Simulation summary

Compound & Space group & Theory & Bulk modulus [GPa] \\
\hline
MgGeTeO$_{6}$ & P4$_{2}$nm & r2SCAN+rVV10 & 203 \\